ClCs4I4Tl (I4, No. 79), uniaxial [100] strain of +1.6%, laterally clamped
functional: DFT-HSE06
calculated smallest direct gap: 4.713 eV
strain energy: 0.829 meV atom⁻¹
axial stress under uniaxial loading (tensile positive): 0.293 GPa

BaNbO6Ta (Cm, No. 8)
functional: DFT-r2SCAN
total (electronic + ionic) dielectric constant: 14.8

Cl6In2Pb (R3, No. 146), constrained to the In2PbBr6 lattice
functional: DFT-r2SCAN
total (electronic + ionic) dielectric constant: 14.8

CuOSY (R-3m, No. 166)
functional: DFT-PBEsol
calculated band-gap energy: 1.70 eV